| compound | symmetry | system | method | remark | result |
|---|---|---|---|---|---|
| α-Al₂O₃ | - | phosphorus-on-oxygen substitution (P_O) | G₀W₀@r2SCAN + r2SCAN relaxation energies | the host's gap may be too narrow; not converged with the cell's size; not checked against measurements | (1+/0) donor level above the valence band 4.37 eV; (0/1−) acceptor level above the valence band 5.20 eV |
| β-SiC | - | titanium-on-carbon substitution (Ti_C) | G₀W₀@r2SCAN + r2SCAN relaxation energies | less sure for a partly filled d or f shell; a charge may not be stable; an unsure finite-size correction; not converged with the cell's size; not checked against measurements | (3+/2+) triple donor level above the valence band 0.23 eV |
| cubic CaF₂ | - | interstitial carbon (Cᵢ) | r2SCAN with HSE06 band edges | a lower state may be missing; an unsure finite-size correction; the host's gap may be too narrow | (2−/3−) triple acceptor level above the valence band 8.74 eV; (2−/3−) triple acceptor level below the conduction band 0.70 eV |
| B-Ta₂O₅ | - | zinc-on-tantalum substitution (Zn_Ta) | r2SCAN with HSE06 band edges | not converged with the cell's size; a lower state may be missing; the carriers may be the host's own; a charge may not be stable; the host's gap is unsure; the carriers probably lie mostly on the host's atoms | (3+/2+) triple donor level above the valence band 0.34 eV; (3+/2+) triple donor level below the conduction band 4.40 eV |
| Se adatom on a freestanding 1T-phase ZrSe₂ monolayer | - | - | rev-vdW-DF2 | such values missed their lab check | (2+/0) transition level above the valence band -0.52 eV; (2+/0) transition level below the conduction band 0.98 eV; vacuum-referenced (+2/0) charge transition level -6.28 eV; (0/2−) transition level above the valence band 0.71 eV; (0/2−) transition level below the conduction band -0.25 eV; vacuum-referenced (0/-2) charge transition level -5.05 eV |
| m-HfO₂ | - | interstitial cobalt (Coᵢ), spin-polarized, total moment 1 μB at charge state +2 and 2 μB at charge state +1 | DFT-r2SCAN | this method missed its lab check | (2+/1+) double donor level above the valence band 2.35 eV; (2+/1+) double donor level below the conduction band 2.24 eV |
| 2H-WS2 | P63/mmc | Zr on W's site | DD-RSH-CAM | less sure for a partly filled d or f shell | (0/1−) acceptor level above the valence band 0.27 eV; (0/1−) acceptor level below the conduction band 1.35 eV; (1−/2−) double acceptor level above the valence band 0.78 eV; (1−/2−) double acceptor level below the conduction band 0.84 eV |
| a vacancy of Ga in free-standing monolayer GaS | - | - | r2SCAN+rVV10 | one charge is never the lowest in HSE06 (negative U); such values missed their lab check | (1+/0) donor level above the valence band 0.53 eV; (1+/0) donor level below the conduction band 2.28 eV; vacuum-referenced (+1/0) charge transition level -5.97 eV; (0/1−) acceptor level above the valence band 0.72 eV; (0/1−) acceptor level below the conduction band 2.09 eV; vacuum-referenced (0/-1) charge transition level -5.78 eV |
| Si2N2O | Cmc21 | N on O's site, in its lowest form at each charge | DFT-r2SCAN | not checked against measurements | (0/1−) acceptor level above the valence band 1.49 eV; rate of change with pressure of E_T − E_V for the (0/-1) level 10 meV/GPa; pressure coefficient of the energy separation from the (0/-1) level up to the CBM 56 meV/GPa |
| BN | F4̄3m, cubic | carbon-oxygen pair (C_N–O_N), lowest-energy structure taken separately for each charge | DD-r2SCAN | not checked against measurements | (1+/0) donor level above the valence band 0.66 eV; rate of change with pressure of E_T − E_V for the (+1/0) level -2 meV/GPa; pressure coefficient of the energy separation from the (+1/0) level up to the CBM 6 meV/GPa |
| anatase TiO2 | I41/amd | In on Ti's site | r2SCAN with HSE06 band edges | the host's gap is unsure; the carriers probably lie mostly on the host's atoms; this method missed its lab check | (0/1−) acceptor level above the valence band 0.85 eV; (0/1−) acceptor level below the conduction band 2.78 eV |
| β-Si₃N₄ | - | arsenic-on-nitrogen substitution (As_N), N site in a shell of 3 Si, mean radius 1.74 Å, charge states -3 and -4 with net moments of 1 μB and 0 μB respectively | DFT-r2SCAN | it has rearranged away from the named sites; one charge is never the lowest (negative U); an unsure charge correction; this method missed its lab check | (3−/4−) transition level above the valence band 4.36 eV; (3−/4−) transition level below the conduction band 0.63 eV |